Formula; Symmetry; Theory; Result
La3Ni2Cu3; Cmcm; r2SCAN; "density 7.11 g/cm³; energy above competing phases 7 meV/atom; cohesive energy 4.32 eV/atom; states at Fermi level 0.67 per eV per atom"
Al(SO4)F; P-1; r²SCAN+rVV10; "density 3.17 g/cm³; energy above competing phases -10 meV/atom; cohesive energy 5.13 eV/atom"
La2Ni7Al3; P2/m; r²SCAN+rVV10; "density 7.07 g/cm³; energy above competing phases 37 meV/atom; cohesive energy 4.95 eV/atom; states at Fermi level 0.66 per eV per atom"
GdBiV2O8; I-4m2; r²SCAN+U; "density 5.87 g/cm³; energy above competing phases 3 meV/atom"